GGA-PBE gives Sr2LaTaAs4 in C2/m (-0.5% uniaxial strain along [010]) a unit-cell parameter a of 14.52 Å, a b of 4.100 Å, a cell parameter along the c axis of 7.272 Å, a density of 6.200 g cm⁻³, a mean NN distance of 2.837 Å and a shortest Sr–neighbor distance in the first coordination shell of 3.094 Å.

optB88-vdW predicts that rock salt InN in Fm-3m, no. 225 (constrained to the HfN lattice) has a Voigt–Reuss–Hill shear modulus of 143.2 GPa, a polycrystalline Young's modulus (Hill) of 369.7 GPa, a single-crystal elastic constant C11 of 505.8 GPa, a single-crystal elastic constant C12 of 189.2 GPa and a single-crystal elastic constant C44 of 133.9 GPa.

rev-vdW-DF2 predicts that ZrSiCSn in R3m has a density of states N(E) averaged over approximately EF ± 0.2 eV of 0.544 states/eV per atom and an average Fermi velocity of 3.719 10⁵ m/s.

PBE+D3(BJ) gives BrClN2Ti2 in Pmm2, no. 25 (remark: without LO-TO splitting) a maximum zone-center phonon frequency (no LO-TO splitting) of 646 cm⁻¹.

r²SCAN predicts that LaSc2RuO6 in R3 has a maximum local spin moment of 0.625 Bohr magnetons.

MACE-MPA-0 (machine-learned potential) gives In3GaP4 in P-43m a mean atomic volume of 25.2 Å3/atom.

GGA-PBEsol gives CaIn2P2 in P6_3/mmc, no. 194 a calculated VBM–CBM gap of 0.46 eV.

PET-OMAD-S (machine-learned potential) gives SiSn in I-4m2, no. 119 a mean atomic volume of 21.1 Å3/atom.

WC gives BGaP2 in R3m, no. 160 a calculated minimum direct band gap of 1.184 eV.

GGA-PBE predicts that AlAs2In2Sb in Cm, no. 8 has a formation enthalpy of -0.24 eV per atom.

GGA-PBEsol gives Al2Ge in P-3m1, no. 164 a lowest ω_opt(Γ) (< 0 if imaginary) of 65.36 cm⁻¹.

LAK predicts that HfSe4Zr in R-3m, no. 166 has a density of states N(E) averaged over approximately EF ± 0.2 eV of 0.221 states/eV per atom.